Calculated properties

- Co₂MoAl (space group Fm3̄m): r2SCAN largest atomic moment 1.35 μB, magnetisation 0.69 T, size of the spin polarisation at Fermi level 95 %, lead of parallel spins over the best other order 116 meV per magnetic atom
- Cu3WO6 (space group Pa-3): r2SCAN largest atomic moment 0.61 μB, magnetisation 0.00 T, lead of parallel spins over the best other order -23 meV per magnetic atom
- PbCoMnF₆ (space group P312): HSE06 (remark: the magnetic order is undecided) largest atomic moment 4.28 μB, magnetisation 0.00 T, lead of parallel spins over the best other order 0.0 meV per magnetic atom
- Y₄MnS₇ (space group Cm): r2SCAN largest atomic moment 4.35 μB, magnetisation 0.00 T, lead of parallel spins over the best other order -8 meV per magnetic atom
- BaFeN₂ (space group Cmce): r2SCAN largest atomic moment 2.51 μB, magnetisation 0.00 T, lead of parallel spins over the best other order -163 meV per magnetic atom
- GdSnTaO₆ (space group P2₁/c): r2SCAN largest atomic moment 6.84 μB, magnetisation 0.00 T, lead of parallel spins over the best other order -1 meV per magnetic atom
- SrFe₂As₂ (space group I4/mmm): r2SCAN largest atomic moment 2.86 μB, magnetisation 0.00 T, size of the spin polarisation at Fermi level 0.00 %, lead of parallel spins over the best other order -226 meV per magnetic atom; vs experimental value: ordered moment 0.94 μB (for Fe)
- LaSm₂Co (space group Pnma): r2SCAN (remark: 4f moments left out) largest atomic moment 0.07 μB, magnetisation 0.03 T, size of the spin polarisation at Fermi level 32 %
- Co2NiGe3 (space group Pnma): r2SCAN largest atomic moment 0.88 μB
- SrLa₇Cr₄Ru₄O₂₄ (space group P1): r2SCAN largest atomic moment 2.30 μB, magnetisation 0.17 T, size of the spin polarisation at Fermi level 100 %, lead of parallel spins over the best other order -42 meV per magnetic atom
- Al₃VO₆ (space group P1̄): r²SCAN+U largest atomic moment 1.49 μB, magnetisation 0.00 T, lead of parallel spins over the best other order -46 meV per magnetic atom
- Li₂Fe₂Mo₃O₁₂ (space group Pbcn): r²SCAN+U largest atomic moment 3.42 μB, magnetisation 0.00 T, lead of parallel spins over the best other order -3 meV per magnetic atom
- tetragonal Pr₂NiO₄ (space group I4/mmm): r2SCAN (remark: 4f moments left out) largest atomic moment 1.50 μB, magnetisation 0.00 T, lead of parallel spins over the best other order -212 meV per magnetic atom
- TiCr₂B₄ (space group Immm): r2SCAN largest atomic moment 1.34 μB, magnetisation 0.00 T, size of the spin polarisation at Fermi level 0.00 %, lead of parallel spins over the best other order -49 meV per magnetic atom
- LuPuO₄ (space group C2/m): r2SCAN largest atomic moment 2.87 μB, magnetisation 0.48 T, lead of parallel spins over the best other order 1 meV per magnetic atom
- LuV2O6 (space group P-1): HSE06 largest atomic moment 0.72 μB, magnetisation 0.00 T, lead of parallel spins over the best other order -5.3 meV per magnetic atom
- MoPt₅Si (space group P4/mmm): r2SCAN largest atomic moment 1.18 μB, magnetisation 0.18 T, size of the spin polarisation at Fermi level 46 %, lead of parallel spins over the best other order 11 meV per magnetic atom
- Fe₂Pd₅Au₂ (space group C2/m): r2SCAN largest atomic moment 3.41 μB, magnetisation 0.68 T, size of the spin polarisation at Fermi level 42 %, lead of parallel spins over the best other order 7.2 meV per magnetic atom
- Co₄IrPd₄ (space group I4/mmm): r2SCAN largest atomic moment 2.25 μB, magnetisation 1.01 T, size of the spin polarisation at Fermi level 63 %, lead of parallel spins over the best other order 16 meV per magnetic atom
- AcCu₇W₈O₃₂ (space group C2): r²SCAN+U (remark: the magnetic order is undecided) largest atomic moment 0.73 μB, magnetisation 0.13 T, size of the spin polarisation at Fermi level 100 %, lead of parallel spins over the best other order 0.0 meV per magnetic atom
- CuMg₂O₃ (space group C2/m): HSE06 largest atomic moment 0.73 μB, magnetisation 0.00 T, lead of parallel spins over the best other order -52 meV per magnetic atom
- Ba7Co2Ta3Nb2O21 (space group R-3m): r2SCAN largest atomic moment 2.58 μB, magnetisation 0.02 T, size of the spin polarisation at Fermi level 88 %, lead of parallel spins over the best other order -5 meV per magnetic atom
- CuOsO4 (space group P2/c): r2SCAN largest atomic moment 0.55 μB, magnetisation 0.18 T, size of the spin polarisation at Fermi level 70 %
- Mn₄GaSe₈ (space group F4̄3m): r2SCAN largest atomic moment 3.78 μB, magnetisation 0.61 T, size of the spin polarisation at Fermi level 94 %, lead of parallel spins over the best other order 37 meV per magnetic atom